a collision-limit estimate on ωB97M(2)//PBE0-D3(BJ) gives the gas-phase reaction HfF(OH)3 → Hf(OH)3 + F (remark: not checked against measurements) a log10 of an upper bound on the high-pressure rate constant in s⁻¹ (200 °C) of -56.1, a log10 of an upper bound on the high-pressure rate constant in s⁻¹ (300 °C) of -43.5 and a log10 of an upper bound on the high-pressure rate constant in s⁻¹ (400 °C) of -34.6.
r2SCAN+rVV10 gives anatase TiO2 with 2 Al for Ti and 1 O vacancy in 12 formula units (lowest arrangement found, stress-free, space group C2/m) (remark: not checked against measurements) a share of O in the valence band edge of 0.96, a share of Ti in the conduction band edge of 0.94 and a share of O in the conduction band edge of 0.06.
DFT (PBEsol) gives the AlN(10-10)-supported Rh_3 cluster (bare support) (lowest-lying isomer found, unreacted with the support) (remark: the same calculation in r2SCAN+rVV10 missed its lab check) a binding energy per atom against isolated adatoms (positive if bound) of 0.74 eV, an energy to detach one atom as an isolated adatom of 1.12 eV, an energy per atom relative to the bulk metal of 1.85 eV and a binding energy per atom against free atoms (positive if bound) of 4.82 eV.
r2SCAN+rVV10 predicts that an individual Pt adatom on the (111) face of platinum (remark: the program warned about an electronic state) has a distance to the nearest Pt atom (at its lowest site) of 2.54 Å, a height above the clean surface's outermost atom (at its lowest site) of 1.86 Å, a Bader charge (at its lowest site) of -0.03 e, a magnitude of its Hirshfeld spin moment (at its lowest site) of 0.00 μB and an energy in the hcp hollow less that in the fcc hollow of 0.283 eV.
PBE0-D3(BJ)//ωB97X-D3(BJ) predicts that the homogeneous gas reaction VOCl3 + H2 → VH(OH)Cl3 (addition route) (remark: not checked against measurements) has an activation enthalpy at 298 K (from separated reactants, singlet path) of 181.1 kJ/mol.
HSE06 + transition-state theory with r2SCAN prefactors predicts that interstitial H in amorphous InGaZnO4 of low density (5.24 g/cm³) (mean over samples) (remark: a learned potential made the glass; the activation energy is too high, to judge by measurements) has an activation energy of the defect's diffusivity (charge +1, 100 to 400 °C) of 1.21 eV.
rev-vdW-DF2 gives AlHI2 on Mo(110) (remark: this method missed its lab check on binding energies; a bond is so stretched that an adsorbate may be little more than its pieces; some starts fell apart, so it may be short-lived) a harmonic free energy of adsorption at 10 Pa (200 °C) of -2.86 eV, a harmonic free energy of adsorption at 10 Pa (300 °C) of -2.59 eV and a harmonic free energy of adsorption at 10 Pa (400 °C) of -2.33 eV.
r2SCAN+rVV10 gives Zn and V co-doped wurtzite AlN (8.33% and 4.17% of cation sites, respectively) (0 GPa, one Al42Zn4V2N48 quasirandom supercell, spatially uniform +P to −P switching through P6_3/mmc) a mean travel of the anions relative to the cations of 1.186 Å and an effective charge of an anion over its travel of -2.96 e.